Calculated properties

We ran PW6B95-D3(BJ)//ωB97X-D3(BJ) on the gas-phase protolysis Pt(CH3)3Cp + HBr → Pt(CH3)2CpBr + CH4 (remark: the same calculation in ωB97M-V missed its lab check on activation energies) and found that its enthalpy change at 298 K from the separated reactants to the singlet activated complex of step 1 of 2 is 93.5 kJ mol⁻¹.
We ran transition-state theory on rev-vdW-DF2//r2SCAN+rVV10 on the reaction AsCl3(g) → AsCl2* + Cl* (dissociative adsorption) at the two atoms of one dimer (bare Ge and bare Ge) on H-terminated Ge(001)-(2×1) except at the reaction site (2.56 nm² supercell) (remark: r2SCAN+rVV10 missed its lab check on barriers; a barrierless path may exist) and found that its lg(r/s⁻¹) per free surface site, gas → TS, 1 Torr, 500 °C is 4.1.
We ran HSE06 ΔSCF on r2SCAN+rVV10 geometries on a C atom (in C4H12NSi; bonded to 3 H and Si; one of 2 alike) of reacted SiMe3(NMe2) (split into C4H12NSi (on Al and O) and CH3 (on Al)) on clean surface of Al2O3 in the amorphous phase (adsorbate coverage of 0.90 per nm²) (remark: its lab check passed, but had no case like this; one small patch, and a learned potential made the glass; other products may be lower) and found that its C 1s core ionization energy (relative to the vacuum level of the surface with no adsorbate, calibrated using one experimental peak) is 290.28 eV.
We ran RPBE on a lone Zn adatom at a step of Mo(110) whose edge runs along a close-packed row and found that its relative energy of the lower-edge step site (terrace = 0) is -0.517 eV.
When an added F atom (bonded to 1 Si at 1.59 Å; 2.0 Å into the amorphous SiO2 from the interface) at a Si dangling bond (backed by two O and one Si) with added F (charge 0; 1.7 Å into the amorphous SiO2 from the interface) in a stack of SiO2 layer on the (110) surface of silicon is calculated with HSE06 (remark: one small model of the interface), the fluorine partial atomic charge (IAO scheme, ground state) is -0.54 e.
We ran HSE06 on r2SCAN geometries on an O atom (bonded to 3 In; 3.25 Å from the defect) at interstitial H (charge -1; as a hydroxyl; nearest metals In at 2.5 Å, In at 2.6 Å, In at 2.8 Å, In at 2.9 Å and In at 3.3 Å) in non-crystalline In-Zn oxide of metal composition In:Zn = 1:2 (remark: such values missed their lab check; a learned potential made the glass; metals trap two of the electrons, and in HSE06 such forms are almost never as stable as charge +1; includes a lasting rearrangement of the glass) and found that its ¹⁷O QCC (C_Q) is 5.24 MHz.
We ran PBEsol on WC (space group P-6m2) (WC-type structure, in shear on (10-11) along [-12-10], other stresses relaxed) and found that its shear stress based on instantaneous area at a shear strain γ of 21% is 38.7 GPa, its shear stress based on instantaneous area at a shear strain γ of 22.8% is 37.8 GPa and its shear stress based on instantaneous area at a shear strain γ of 24.5% is 35.8 GPa.
When the reaction Si2H6* → SiH3SiH2* + H* on Si-terminated Mo3Si(110) precovered with 17.7 F per nm² (1.35 nm² cell) is calculated with harmonic transition-state theory on r2SCAN+rVV10//rev-vdW-DF2 (remark: the same calculation in rev-vdW-DF2 missed its lab check on clean surfaces' barriers; the surface itself rearranges; the layer rearranges into a higher form than its reference, and a lower one may exist), the decadic logarithm of the reactive sticking coefficient at 300 °C in the absence of blocking by the layer is -26.1.
We ran r2SCAN on an In atom (bonded to 6 O; 3.92 Å from the defect) at interstitial H (charge +1; as a hydroxyl; nearest metals In at 2.5 Å, Ga at 2.5 Å, Zn at 2.9 Å, In at 2.9 Å and In at 3.1 Å) in non-crystalline In–Ga–Zn oxide with [In]:[Ga]:[Zn] = 5:1:3 (remark: such values missed their lab check, which had only other elements; a learned potential made the glass; includes a lasting rearrangement of the glass) and found that its ¹¹⁵In quadrupolar coupling constant C_Q is -352 MHz and its electric-field-gradient (EFG) asymmetry η is 0.47.
When a Ga atom (neighbours O at 1.85, 1.88, 1.98 and 2.16 Å; H at 1.62 Å; nearest metal Ga at 2.83 Å; 1.62 Å from the defect) at an O vacancy holding one H (charge 0; as H on metal; the missing O was bonded to 3 Ga and 1 Zn; nearest metals Ga at 1.6 Å, Ga at 1.9 Å, Ga at 2.0 Å, Zn at 2.6 Å and Ga at 3.5 Å) in amorphous Ga-Zn oxide (Ga:Zn = 5:1) is calculated with HSE06 on r2SCAN geometries (remark: a learned potential made the glass; this form is never the stable one in HSE06), the s contribution to the local spin moment in the PAW sphere is 0.022 electrons, the p-orbital spin population in the atom's PAW sphere is 0.030 electrons and the atomic d spin population ρd within the PAW radius is 0.005 electrons.
When the P21/c monoclinic phase of ZrO2 with Tm dopants at 6.25% of cation sites and charge-neutralizing O vacancies at 1.56% of sites (zero stress, one Zr30Tm2O63 special quasirandom structure (SQS)) is calculated with LDA (remark: not checked against measurements), the ⟨ε∞⟩ is 5.21.
We ran RPBE at r2SCAN's lattice on Ca at the Y position adjacent to the H interstitial (Ca_Y–H_i) in C-type Y2O3 (charge 0, C1 symmetry, local vibrational mode: the highest of 3, mainly a stretch of O-H) and found that its vibrational frequency in the harmonic approximation is 3308 cm^-1.
We ran PBEsol on r2SCAN+rVV10 geometries on an isolated slab with 6 metal-atom layers built from bulk ferroelectric Pca21 ZrO2 in the (001) orientation (c-axis polar slab, 1×2 periodicity, 2 × (OH⁻ on the positive, H⁺ on the negative face), 1 La_Zr plus 1 H_i per 53 Å² cell, dopants in the top cation layer of the P+ surface) (remark: not checked against measurements) and found that its ΔE_sol (host + hexagonal La2O3 + H2O → doped host + monoclinic ZrO2) is -1.571 eV per La.
When Sc at the Al position adjacent to a N vacancy (Sc_Al–V_N) in wurtzite AlN (charge 0, spin 1/2, about Cs symmetry, nucleus: Al with 4 N at 1.86 to 1.90 Å, 3.26 Å from the atom with the most spin, mean of 2 alike) is calculated with DD-PBE0 on HSE06 geometries, the integrated spin magnetization in the atom's Voronoi volume is 0.003 electrons.
We ran a mean-field microkinetic model on RPBE//rev-vdW-DF2 (worse than guessing on published processes) on thermal ALD of NiAl on Al/Ni-terminated NiAl(110) from Ni(iPr-amd)2, then Al(N(CH3)2)3, then H2 (doses: 10 Pa for 2 s then 100 Pa for 10 s then 100 Pa for 10 s, with 5 s purges, iPr-amd: N,N'-diisopropylacetamidinate) (remark: this model missed its lab check; the precursor already loosens a ligand as it lands; the model has no sink for the precursor's carbon, so any that stays limits growth; no growth of NiAl; that may be false, as this functional puts deposition too far uphill) and found that its net Al deposition per ALD cycle at 100 °C is 0.00 atoms/nm², its net Ni deposition per ALD cycle at 100 °C is 0.00 atoms/nm², its net Al deposition per ALD cycle at 400 °C is 0.00 atoms/nm² and its net Ni deposition per ALD cycle at 400 °C is 0.00 atoms/nm².
When Ga on Si's site next to interstitial Cr in diamond cubic Si (space group Fd-3m) (charge 0, spin 5/2, about C3v symmetry, nucleus: Si with 4 Si at 2.36 Å, 4.53 Å from the atom with the most spin, mean of 3 alike) is calculated with HSE06 (remark: the isotropic part lacks core polarization), the weakest principal silicon-29 hyperfine coupling is -2.52 MHz, the intermediate-magnitude principal value of the ²⁹Si hyperfine tensor is -2.66 MHz and the ²⁹Si HF tensor principal value Aii (largest in magnitude) is -3.17 MHz.